DFT results

Calculations on dimethylbis(methylcyclopentadienyl)hafnium adsorbed on a full inhibitor layer of aniline (bound by aniline → C6H6N* + ½ H2; 2.7 per nm²) on bare W(110) slab (1.48 nm² cell) with transition-state theory on r2SCAN+rVV10 (remark: not checked against measurements; with estimated vibrations) yield an Arrhenius E_a for molecular desorption at 250 °C of 0.77 eV, a log₁₀ of the Arrhenius prefactor for desorption of the intact molecule, in s⁻¹, at 250 °C of 18.4, a log10 of the rate coefficient for molecular desorption in s⁻¹ at 150 °C of 9.2, a log10 of the rate coefficient for molecular desorption in s⁻¹ at 250 °C of 11.0 and a log10 of the rate coefficient for molecular desorption in s⁻¹ at 350 °C of 12.1.